[DFT (PBEsol)] ordered Ba0.5Sr0.5O (space group P4/mmm, No. 123): lattice constant a = 3.790 Å, lattice constant c = 5.354 Å, density = 5.548 g/cm³, mean distance to the nearest neighbour = 2.677 Å, shortest distance from Ba to its first shell of neighbours = 2.677 Å, longest distance from Ba to its first shell of neighbours = 2.680 Å
[PET-MAD-S 1.6 (machine-learned potential)] Ta2NbN3 (space group P-6), +2% biaxial strain in the (10-10) plane: energy relative to the unstrained cell = 13.85 meV/atom, mean in-plane stress, positive in tension = 9.686 GPa
[SevenNet-l3i5 (machine-learned potential)] MnP-type CoAs, (001) biaxial strain, ε = -3%: energy relative to the unstrained cell = 13.72 meV/atom, mean in-plane stress, positive in tension = -5.395 GPa
[DFT (PBEsol)] Mg2TlGaI8 (space group Cmmm, No. 65): theoretical band gap = 0.00 eV
[r2SCAN meta-GGA] SnGe6Pb (space group Pm, No. 6), (100) biaxial strain, ε = +1% (remark: doubtful): density of states within about 0.2 eV of the Fermi level = 0.079 states/eV per atom
[DFT (PBEsol)] GaSbP2 (space group P3m1, No. 156), constrained to the GaAlP2 lattice: density of states within about 0.2 eV of the Fermi level = 0.426 states/eV per atom
[PBE+U] Fe2AlO4 (space group R3m): formation energy = -2.23 eV/atom
[DFT (PBE)] ordered In0.5Ga0.5Te (space group I222, No. 23), (001) biaxial strain, ε = -4.5%: longest distance from Te to its first shell of neighbours = 2.830 Å, strain normal to the (001) plane = 4.998 %
[DFT-LDA] MgAu2SiS4 (space group Pmn21, No. 31): formation energy = -0.62 eV/atom
[DFT (PBEsol)] rock-salt SiC, uniaxial [111] strain of +2.4%: lowest optical phonon at the zone centre (negative if imaginary) = 401.6 cm⁻¹
[DFT (PBEsol)] ordered Hf0.75Zr0.25Se2 (space group I-42m, No. 121): density = 7.526 g/cm³, mean distance to the nearest neighbour = 2.628 Å, lattice constant a = 6.459 Å, lattice constant c = 13.31 Å, mean distance from the Se site to its first shell of neighbours = 3.044 Å
[r2SCAN meta-GGA] ordered W0.25Mo0.75N (space group P-6m2, No. 187): volume = 10.0 Å³/atom